r²SCAN+rVV10 gives tetragonal AgAl5Se8 (space group P-42m) a per-axis rms displacement of Ag atoms from equilibrium at 298 K of 0.161 angstrom, a per-axis rms displacement of Al atoms from equilibrium at 298 K of 0.104 angstrom and a per-axis rms displacement of Se atoms from equilibrium at 298 K of 0.107 angstrom.

r²SCAN+U predicts that inverse spinel cobalt gallate (space group Imma) has a per-axis rms displacement of Co atoms from equilibrium at 298 K of 0.065 angstrom, a per-axis rms displacement of Ga atoms from equilibrium at 298 K of 0.061 angstrom and a per-axis rms displacement of O atoms from equilibrium at 298 K of 0.068 angstrom.

r²SCAN gives rhombohedral magnesium hexafluorostannate (space group R-3) a per-axis rms displacement of Mg atoms from equilibrium at 298 K of 0.088 angstrom, a per-axis rms displacement of Sn atoms from equilibrium at 298 K of 0.079 angstrom and a per-axis rms displacement of F atoms from equilibrium at 298 K of 0.116 angstrom.

r²SCAN+rVV10 predicts that rhombohedral TlLuSe2 (space group R-3m) has a per-axis rms displacement of Tl atoms from equilibrium at 298 K of 0.148 angstrom, a per-axis rms displacement of Lu atoms from equilibrium at 298 K of 0.092 angstrom and a per-axis rms displacement of Se atoms from equilibrium at 298 K of 0.095 angstrom.

r²SCAN predicts that trigonal ScGaTeO6 (space group P-31c) has a per-axis rms displacement of Sc atoms from equilibrium at 298 K of 0.065 angstrom, a per-axis rms displacement of Ga atoms from equilibrium at 298 K of 0.063 angstrom, a per-axis rms displacement of Te atoms from equilibrium at 298 K of 0.051 angstrom and a per-axis rms displacement of O atoms from equilibrium at 298 K of 0.070 angstrom.

r²SCAN gives orthorhombic lithium metaantimonate (space group Pnna) a per-axis rms displacement of Li atoms from equilibrium at 298 K of 0.127 angstrom, a per-axis rms displacement of Sb atoms from equilibrium at 298 K of 0.058 angstrom and a per-axis rms displacement of O atoms from equilibrium at 298 K of 0.078 angstrom.

r²SCAN predicts that BaBr2·2H2O (space group C2/c) has a per-axis rms displacement of Ba atoms from equilibrium at 298 K of 0.129 angstrom, a per-axis rms displacement of O atoms from equilibrium at 298 K of 0.143 angstrom, a per-axis rms displacement of H atoms from equilibrium at 298 K of 0.204 angstrom and a per-axis rms displacement of Br atoms from equilibrium at 298 K of 0.144 angstrom.

r²SCAN gives tetragonal KNaSmTaO5 (space group P4/nmm) a per-axis rms displacement of K atoms from equilibrium at 298 K of 0.159 angstrom, a per-axis rms displacement of Na atoms from equilibrium at 298 K of 0.092 angstrom, a per-axis rms displacement of Sm atoms from equilibrium at 298 K of 0.074 angstrom, a per-axis rms displacement of Ta atoms from equilibrium at 298 K of 0.068 angstrom and a per-axis rms displacement of O atoms from equilibrium at 298 K of 0.098 angstrom.

r²SCAN gives orthorhombic Ta3W (space group Immm) a per-axis rms displacement of Ta atoms from equilibrium at 298 K of 0.058 angstrom and a per-axis rms displacement of W atoms from equilibrium at 298 K of 0.055 angstrom.

r²SCAN predicts that orthorhombic Y3AlO6 (space group Cmc2_1) has a per-axis rms displacement of Y atoms from equilibrium at 298 K of 0.064 angstrom, a per-axis rms displacement of Al atoms from equilibrium at 298 K of 0.064 angstrom and a per-axis rms displacement of O atoms from equilibrium at 298 K of 0.076 angstrom.

r²SCAN predicts that trigonal ZnIrTeO6 (space group P-31c) has a per-axis rms displacement of Zn atoms from equilibrium at 298 K of 0.088 angstrom, a per-axis rms displacement of Ir atoms from equilibrium at 298 K of 0.057 angstrom, a per-axis rms displacement of Te atoms from equilibrium at 298 K of 0.059 angstrom and a per-axis rms displacement of O atoms from equilibrium at 298 K of 0.076 angstrom.

r²SCAN predicts that AuAsO4 (space group C2/c) has a per-axis rms displacement of Au atoms from equilibrium at 298 K of 0.095 angstrom, a per-axis rms displacement of As atoms from equilibrium at 298 K of 0.093 angstrom and a per-axis rms displacement of O atoms from equilibrium at 298 K of 0.121 angstrom.

r²SCAN+rVV10 predicts that Ba2Ca2As2O (space group I4/mmm) has a per-axis rms displacement of Ba atoms from equilibrium at 298 K of 0.099 angstrom, a per-axis rms displacement of Ca atoms from equilibrium at 298 K of 0.094 angstrom, a per-axis rms displacement of As atoms from equilibrium at 298 K of 0.092 angstrom and a per-axis rms displacement of O atoms from equilibrium at 298 K of 0.092 angstrom.

r²SCAN predicts that hexagonal Ca2NI (space group P6_3/mmc) has a per-axis rms displacement of Ca atoms from equilibrium at 298 K of 0.091 angstrom, a per-axis rms displacement of N atoms from equilibrium at 298 K of 0.093 angstrom and a per-axis rms displacement of I atoms from equilibrium at 298 K of 0.096 angstrom.

r²SCAN gives albite NaAlSi3O8 a per-axis rms displacement of Na atoms from equilibrium at 298 K of 0.177 angstrom, a per-axis rms displacement of Al atoms from equilibrium at 298 K of 0.080 angstrom, a per-axis rms displacement of Si atoms from equilibrium at 298 K of 0.077 angstrom and a per-axis rms displacement of O atoms from equilibrium at 298 K of 0.109 angstrom.

r²SCAN+rVV10 gives tetragonal Cs7Cd3Br13 (space group I4/mcm) a per-axis rms displacement of Cs atoms from equilibrium at 298 K of 0.197 angstrom, a per-axis rms displacement of Cd atoms from equilibrium at 298 K of 0.165 angstrom and a per-axis rms displacement of Br atoms from equilibrium at 298 K of 0.199 angstrom.